DFT results

compound & symmetry & functional & reflectance (450 nm) [%] & reflectance (550 nm) [%] & reflectance (633 nm) [%] & reflectance (650 nm) [%] \\
\hline
Pt2AgIn4 & R-3m & r2SCAN & 47 & 62 & 66 & 67 \\
Zr3Ni4Si2 & P-62m & r2SCAN & 46 & 61 & 57 & 56 \\
La2Ni4Ga3Sn & P-4m2 & r2SCAN & 46 & 54 & 58 & 60 \\
Sn2Bi & Fmmm & r²SCAN+rVV10 & 85 & 86 & 87 & 87 \\
SrIrSb & Pnma & r2SCAN & 33 & 37 & 47 & 49 \\
Zr3Nb2Ga3 & P6_3/mcm & r2SCAN & 49 & 56 & 56 & 56 \\
CrCoNiGa & F-43m & r2SCAN & 48 & 60 & 56 & 55 \\
Y3MgAu4 & R-3m & r2SCAN & 38 & 47 & 62 & 64 \\
Cu4Au5Ga2 & C2/m & r2SCAN & 59 & 64 & 74 & 76 \\
Ti2V2Ni & I4/mmm & r2SCAN & 50 & 54 & 60 & 61 \\
Ca3PdSn3Ge2 & P-62m & r2SCAN & 51 & 52 & 55 & 55 \\
Ti6FePd & C2/m & r2SCAN & 57 & 57 & 59 & 60 \\
ZrTi4Ni2 & Cmmm & r2SCAN & 51 & 59 & 62 & 63 \\
Fe5Pt & Cmmm & r2SCAN & 52 & 58 & 57 & 57 \\
Y3Mg3Cu2Ga & P-62m & r2SCAN & 60 & 62 & 60 & 60 \\
Mg6IrCu5 & Cmmm & r2SCAN & 69 & 74 & 74 & 74 \\
LaNi2Cu & R-3m & r2SCAN & 50 & 56 & 58 & 59 \\
Sb3Se2 & R-3m & r²SCAN+rVV10 & 62 & 61 & 53 & 51 \\
Ta2Rh3Zn & P-3m1 & r2SCAN & 51 & 47 & 50 & 51 \\
NpOsPN & P4/nmm & r2SCAN & 36 & 40 & 48 & 49 \\
Mn3Si & I4/mmm & r2SCAN & 50 & 53 & 54 & 54 \\
Ca3GaAl3 & C2/m & r2SCAN & 57 & 56 & 52 & 53 \\
Ba3Au4Sb4 & C2/m & r²SCAN+rVV10 & 44 & 47 & 48 & 48 \\
YPt4GaAl2 & R-3m & r2SCAN & 55 & 66 & 67 & 67 \\
Pd2AuBi2 & P4/mbm & r2SCAN & 60 & 59 & 60 & 60 \\
LaNiIrGa2 & P4/nmm & r2SCAN & 52 & 59 & 53 & 51 \\
Ca2Pt4GaSi3 & P-4m2 & r2SCAN & 50 & 61 & 65 & 66 \\
Sr2AuZn3Sn4 & P-4m2 & r2SCAN & 56 & 57 & 52 & 51 \\
Mg2Pd2Sn & Immm & r2SCAN & 52 & 51 & 55 & 56 \\
SrRuGa & P4/nmm & r2SCAN & 44 & 42 & 44 & 44 \\
SrAg2Al & R-3m & r2SCAN & 57 & 53 & 71 & 73 \\
Ba2La3Si7 & P-62m & r2SCAN & 42 & 48 & 50 & 50 \\